Calculated properties

Within HSE12s+SOC, CaLiScIn [F-43m] is found to have a calculated band gap of 0.00 eV.
RbCl2F [P4/mmm] (+0.5% strain applied along the [100] axis) was studied in B3LYP, where its calculated band gap equals 4.18 eV.
Within r2SCAN0, InGaAl4As6 [P3m1] is found to have a calculated band gap of 2.32 eV.
CaAl [P63/mmc] was studied in LDA, where its calculated band gap equals 0.00 eV.
Within PBEsol, Rb2I2BrCl [P-1] (superlattice with 2/2 periodicity) is found to have a calculated band gap of 1.95 eV.
NaCaAt3 [P63/mmc] (at 2 gigapascals) was studied in optB88-vdW, where its calculated band gap equals 1.50 eV.
Within r2SCAN+D3(BJ)-ATM, CuPO2 [I-42d] (with the lattice vectors of CuBO2) is found to have a calculated band gap of 0.00 eV.
Within r2SCAN, In2Ga4AsP3Bi2 [C2] is found to have a calculated band gap of 0.00 eV.